Mo3Al in Pm-3n, Mo antisite on the Al site (Mo_{Al}) | r²SCAN | relaxation volume V_rel calculated with a supercell of 128 lattice sites: 3.9 Å^3 | net atomic charge of antisite Mo from Bader analysis: -0.06 e
cubic tantalum carbide, Y at the Ta position (Y_{Ta}) | RPBE (remark: not checked against measurements) | trace of the relaxation volume tensor: 6.8 Å^3 | formation energy sensitivity to equibiaxial tensile strain in the (001) plane, ∂E_form/∂ε: -216 meV/% | strain coefficient of the formation energy for uniaxial stress along [100], tension positive: -92 meV/%
IGZO (InGaZnO4) in P2/m, oxygen divacancy (V_{O}–V_{O}), no cation disorder, lowest-energy defect geometry at each charge | r²SCAN (remark: not checked against measurements) | relaxation volume in charge state 0: -12.2 Å^3 | strain derivative of the formation energy in charge state 0 under tensile biaxial strain in the (001) plane: 243 meV/% | formation energy change per unit tensile strain under [100] uniaxial stress, defect charge 0: 90 meV/%
ruthenium (Ru), Zn–vacancy pair (V_{Ru}–Zn_{Ru}), minimum-energy geometry along the jump path | RPBE (remark: a rival form or path lies close; the same calculation in PBEsol missed its lab check) | trace of the relaxation volume tensor: -3.2 Å^3
monoclinic hafnium oxide in P21/c, complex of F at the O position and C at the O position (F_{O}–C_{O}), most stable geometry for each charge state | DD-r2SCAN (remark: not checked against measurements) | ΔV_rel (q = +2, E_F = E_V): 1.7 Å^3 | V_rel (q = +2, E_F = CBM): 4.2 Å^3
β-silicon nitride, Cd at the Si position (Cd_{Si}), most stable geometry for each charge state | DD-r2SCAN (remark: not checked against measurements) | ΔV_rel (q = -2, E_F = E_V): 15.9 Å^3 | V_rel (q = -2, E_F = CBM): 11.4 Å^3 | biaxial strain coefficient of the formation energy ((001) plane, tensile strain positive) in charge state -2, Fermi energy at the valence-band maximum: -376 meV/% | lowest slope of formation energy vs. tensile strain among defect orientations, uniaxial stress along [100], charge -2, Fermi level at the valence band maximum: -158 meV/% | max. dE_f/dε over orientations (uniaxial stress ∥ [100], tensile ε > 0, q = -2, E_F = E_VBM): -45 meV/%
anatase (titanium dioxide), vanadium at the Ti position, most stable geometry for each charge state | HSE06 (remark: not checked against measurements) | ΔV_rel (q = +1, E_F = E_V): -1.6 Å^3 | V_rel (q = +1, E_F = CBM): -1.8 Å^3 | biaxial strain coefficient of the formation energy ((001) plane, tensile strain positive) in charge state +1, Fermi energy at the valence-band maximum: 40 meV/% | slope of defect formation energy vs. tensile strain, uniaxial stress along [100], charge +1, Fermi level at the valence band edge: 16 meV/%
monoclinic ZrO2 in P21/c, Be on Zr's site, in its lowest form at each charge | DD-r2SCAN (remark: not checked against measurements) | ΔV_rel (q = -2, E_F = E_V): 6.1 Å^3 | V_rel (q = -2, E_F = CBM): 5.5 Å^3 | biaxial strain coefficient of the formation energy ((001) plane, tensile strain positive) in charge state -2, Fermi energy at the valence-band maximum: -60 meV/% | slope of defect formation energy vs. tensile strain, uniaxial stress along [100], charge -2, Fermi level at the valence band edge: -125 meV/%
boron nitride (BN) in F-43m, Co at the B position (Co_{B}), most stable geometry for each charge state | DD-r2SCAN (remark: not checked against measurements) | ΔV_rel (q = +1, E_F = E_V): 7.6 Å^3 | V_rel (q = +1, E_F = CBM): 8.2 Å^3 | biaxial strain coefficient of the defect formation energy ((001) plane, tensile positive), lowest value over all orientations, charge state +1, Fermi energy at the valence-band edge: -357 meV/% | maximum dE_f/dε over defect orientations for biaxial tensile strain in the (001) plane, q = +1, E_F at the VBM: -279 meV/% | lowest slope of formation energy vs. tensile strain among defect orientations, uniaxial stress along [110], charge +1, Fermi level at the valence band maximum: -239 meV/% | max. dE_f/dε over orientations (uniaxial stress ∥ [110], tensile ε > 0, q = +1, E_F = E_VBM): -122 meV/%
sinoite (disilicon dinitride oxide), B at the Si position (B_{Si}), most stable geometry for each charge state | DD-r2SCAN (remark: not checked against measurements) | ΔV_rel (q = -1, E_F = E_V): -6.5 Å^3 | V_rel (q = -1, E_F = CBM): -16.7 Å^3 | biaxial strain coefficient of the formation energy ((001) plane, tensile strain positive) in charge state -1, Fermi energy at the valence-band maximum: 99 meV/% | slope of defect formation energy vs. tensile strain, uniaxial stress along [100], charge -1, Fermi level at the valence band edge: 24 meV/%
germanium (Ge), Be in an interstitial position (Be_{i}), minimum-energy geometry along the jump path | r²SCAN (remark: this method missed its lab check) | ΔV_rel (q = +2, E_F = E_V): 12.8 Å^3 | V_rel (q = +2, E_F = CBM): 27.7 Å^3
CuAl in C2/m, off-center Cl on Al's site, the 4i Al site whose nearest neighbor is Cu at 2.50 Å, cell with β = 125° | r²SCAN | relaxation volume V_rel calculated with a supercell of 240 lattice sites: 10.7 Å^3 | minimum interatomic distance between the defect atom and Al: 2.27 angstrom | off-centre displacement of the Cl defect atom from its site: 0.89 angstrom | QTAIM charge of the Cl defect atom: -0.83 e
Al3Ni in Pnma, Ni vacancy | r²SCAN | relaxation volume V_rel calculated with a supercell of 192 lattice sites: -4.0 Å^3 | d_min(vacancy–Al): 2.33 angstrom
Cu in Fm-3m, Cu vacancy at the intrinsic stacking fault on (111) | r²SCAN | relaxation volume Ω_rel in the bulk-like region distant from the fault: -3.7 Å^3
low quartz (silica), Hf at the Si position (Hf_{Si}), most stable geometry for each charge state | DD-r2SCAN (remark: not checked against measurements) | relaxation volume in charge state 0: 22.9 Å^3 | strain derivative of the formation energy in charge state 0 under tensile biaxial strain in the (001) plane: -95 meV/% | lowest slope of formation energy vs. tensile strain among defect orientations, uniaxial stress along [100], charge 0: -71 meV/% | strain derivative of the defect formation energy for uniaxial stress along [100] (tensile strain positive), charge state 0, maximum over defect orientations: 20 meV/%
MnP-type NiSi in Pnma, Al on Ni's site | PBEsol (remark: not checked against measurements) | trace of the relaxation volume tensor: 7.1 Å^3 | formation energy sensitivity to equibiaxial tensile strain in the (001) plane, ∂E_form/∂ε: -121 meV/% | strain coefficient of the formation energy for uniaxial stress along [100], tension positive: -5 meV/%
4H-silicon carbide, Sc at the Si position (Sc_{Si}), most stable geometry for each charge state | r²SCAN (remark: not checked against measurements) | ΔV_rel (q = -1, E_F = E_V): 9.8 Å^3 | V_rel (q = -1, E_F = CBM): 9.4 Å^3 | biaxial strain coefficient of the formation energy ((001) plane, tensile strain positive) in charge state -1, Fermi energy at the valence-band maximum: -264 meV/% | slope of defect formation energy vs. tensile strain, uniaxial stress along [100], charge -1, Fermi level at the valence band edge: -105 meV/%
silicon (Si), C–vacancy pair (V_{Si}–C_{Si}), most stable geometry for each charge state | r²SCAN | ΔV_rel (q = +1, E_F = E_V): -23.8 Å^3 | V_rel (q = +1, E_F = CBM): -26.6 Å^3 | biaxial strain coefficient of the formation energy ((001) plane, tensile strain positive) in charge state +1, Fermi energy at the valence-band maximum: 182 meV/% | lowest slope of formation energy vs. tensile strain among defect orientations, uniaxial stress along [110], charge +1, Fermi level at the valence band maximum: 12 meV/% | max. dE_f/dε over orientations (uniaxial stress ∥ [110], tensile ε > 0, q = +1, E_F = E_VBM): 159 meV/%
theta-copper dialuminide, Rh at the Al position (Rh_{Al}) | r²SCAN (remark: not checked against measurements) | trace of the relaxation volume tensor: -4.9 Å^3 | formation energy sensitivity to equibiaxial tensile strain in the (001) plane, ∂E_form/∂ε: -44 meV/% | strain coefficient of the formation energy for uniaxial stress along [100], tension positive: -14 meV/%
wurtzite ZnO in P63mc, N on O's site next to a vacancy of O, in its lowest form at each charge | DD-r2SCAN (remark: not checked against measurements) | ΔV_rel (q = +2, E_F = E_V): 14.8 Å^3 | V_rel (q = +2, E_F = CBM): 19.8 Å^3 | biaxial strain coefficient of the formation energy ((001) plane, tensile strain positive) in charge state +2, Fermi energy at the valence-band maximum: -169 meV/% | lowest slope of formation energy vs. tensile strain among defect orientations, uniaxial stress along [100], charge +2, Fermi level at the valence band maximum: -62 meV/% | max. dE_f/dε over orientations (uniaxial stress ∥ [100], tensile ε > 0, q = +2, E_F = E_VBM): -14 meV/%
ditantalum silicide (Ta2Si) in I4/mcm, Si antisite on the Ta site (Si_{Ta}) | r²SCAN | relaxation volume V_rel calculated with a supercell of 96 lattice sites: -3.5 Å^3 | net atomic charge of antisite Si from Bader analysis: -0.28 e
CoSi2 in Fm-3m, interstitial Si, having pushed one Co off its site | r²SCAN | relaxation volume V_rel calculated with a supercell of 192 lattice sites: 13.1 Å^3 | minimum interatomic distance between the defect atom and Co: 2.21 angstrom | QTAIM charge of the Si defect atom: -0.36 e
bixbyite indium oxide in Ia-3, complex of F in an interstitial position and F at the O position (F_{i}–F_{O}), most stable geometry for each charge state | DD-r2SCAN (remark: not checked against measurements) | ΔV_rel (q = +1, E_F = E_V): 8.7 Å^3 | V_rel (q = +1, E_F = CBM): 14.4 Å^3
palladium silicide (Pd2Si) in P-62m, Si-site vacancy (V_{Si}), Si 2c site | r²SCAN (remark: the crystal distorts easily, so it may depend on the cell; a host atom left its site as it relaxed; may depend on the cell's size) | relaxation volume V_rel calculated with a supercell of 180 lattice sites: 0.9 Å^3 | d_min(vacancy–Pd): 2.27 angstrom
RhSi in Pnma, interstitial O, another low site, O next to 1 Si and 3 Rh, 1.20 Å from the nearest ideal Si site | r²SCAN (remark: rough, from a coarse k-mesh) | trace of the relaxation volume tensor: 11.6 Å^3
gallium nitride (GaN), W at the Ga position (W_{Ga}), most stable geometry for each charge state | DD-r2SCAN (remark: not checked against measurements) | ΔV_rel (q = +1, E_F = E_V): 5.3 Å^3 | V_rel (q = +1, E_F = CBM): 11.3 Å^3 | biaxial strain coefficient of the formation energy ((001) plane, tensile strain positive) in charge state +1, Fermi energy at the valence-band maximum: -170 meV/% | slope of defect formation energy vs. tensile strain, uniaxial stress along [100], charge +1, Fermi level at the valence band edge: -57 meV/%
C in Fd-3m, Sn on C's site, in its lowest form at each charge | r²SCAN | relaxation volume in charge state 0: 17.1 Å^3 | strain derivative of the formation energy in charge state 0 under tensile biaxial strain in the (001) plane: -857 meV/% | formation energy change per unit tensile strain under [110] uniaxial stress, defect charge 0: -423 meV/%
aluminum arsenide (AlAs), complex of an As-site vacancy and C at the As position (V_{As}–C_{As}), most stable geometry for each charge state | DD-r2SCAN (remark: not checked against measurements) | ΔV_rel (q = +2, E_F = E_V): -12.5 Å^3 | V_rel (q = +2, E_F = CBM): -18.3 Å^3 | biaxial strain coefficient of the defect formation energy ((001) plane, tensile positive), lowest value over all orientations, charge state +2, Fermi energy at the valence-band edge: 24 meV/% | maximum dE_f/dε over defect orientations for biaxial tensile strain in the (001) plane, q = +2, E_F at the VBM: 84 meV/% | lowest slope of formation energy vs. tensile strain among defect orientations, uniaxial stress along [110], charge +2, Fermi level at the valence band maximum: -11 meV/% | max. dE_f/dε over orientations (uniaxial stress ∥ [110], tensile ε > 0, q = +2, E_F = E_VBM): 43 meV/%
C-type scandium oxide, complex of an O-site vacancy and C at the O position (V_{O}–C_{O}), minimum-energy geometry along the jump path | r²SCAN (remark: a rival form or path lies close; not checked against measurements) | relaxation volume in charge state 0: -0.4 Å^3
gold (Au) in Fm-3m, Cl at a substitutional site (Cl_{Au}) | r²SCAN | relaxation volume V_rel calculated with a supercell of 216 lattice sites: 5.4 Å^3 | minimum interatomic distance between the defect atom and Au: 2.98 angstrom | QTAIM charge of the Cl defect atom: -0.44 e
aluminum nitride (AlN), complex of an Al-site vacancy and Ga at the Al position (V_{Al}–Ga_{Al}), minimum-energy geometry along the jump path | r²SCAN (remark: a rival form or path lies close; not checked against measurements) | ΔV_rel (q = -3, E_F = E_V): 8.6 Å^3 | V_rel (q = -3, E_F = CBM): -11.6 Å^3
sapphire (alumina), Al-site vacancy (V_{Al}), most stable geometry for each charge state | HSEsol (remark: not checked against measurements) | ΔV_rel (q = -2, E_F = E_V): 4.7 Å^3 | V_rel (q = -2, E_F = CBM): -11.2 Å^3